Formula; Symmetry; Functional; Result
Os2O3F7; P2_1/c; r2SCAN+rVV10; "mean Bader effective charge QB of Os 2.86 e; mean Bader effective charge QB of O -0.56 e; mean Bader effective charge QB of F -0.58 e"
La6As3TeSe2; C2/m; r2SCAN+rVV10; volume 30 Å^3/atom